Calculations on Ti solute in TaN (P6̄2m) (element-rich limits at μ_i = μ_i(pure element) or where a vacancy formation energy reaches zero, other compounds neglected) with PBEsol on r2SCAN geometries (remark: the same calculation in r2SCAN missed its lab check; may not be converged with the cell's size; this route is in doubt) yield an equilibrium activation energy for diffusion by the Ta vacancy mechanism, relative to its most stable site (Ta-rich limit) of 7.06 eV and an equilibrium activation energy for diffusion by the Ta vacancy mechanism, relative to its most stable site (N-rich limit) of 4.37 eV.
Calculations on Sc solute in TaC (Fm3̄m) (element-rich limits at μ_i = μ_i(pure element) or where a vacancy formation energy reaches zero, other compounds neglected) with PBEsol on r2SCAN geometries (remark: the same calculation in r2SCAN missed its lab check; this route is in doubt) yield an equilibrium activation energy for diffusion by the Ta vacancy mechanism, relative to its most stable site (Ta-rich limit) of 9.21 eV and an equilibrium activation energy for diffusion by the Ta vacancy mechanism, relative to its most stable site (C-rich limit) of 8.78 eV.